At the B3LYP-D4/C-PCM level, the first transition state in the aqueous cleavage of the In-O bond of In(OH)2(H2O)-OSi(OH)3 (a cluster model of a silicate of In) by HCl (3 further explicit waters, etchant at 1 mol/L, its parts already together, a path on which the metal first binds the new group; at this point: In-Cl forms) shows an In–O_LG distance (LG: leaving group) of 2.085 Å, a magnitude of the unstable-mode frequency of 64 cm^-1, a length of the partially formed In-Cl bond of 3.013 Å and an angle between the forming bond and the leaving-group bond of 87 deg. According to B3LYP-D4/C-PCM, the third transition state in the aqueous cleavage of the In-O bond of In(OH)2(H2O)-OIn(OH)2(H2O) (a cluster model of In2O3) by two HF (3 further explicit waters, etchant at 1 mol/L, its parts already together, a path on which the metal first binds the new group; at this point: In-O breaks) has an In–O_LG distance (LG: leaving group) of 3.208 Å and a magnitude of the unstable-mode frequency of 90 cm^-1.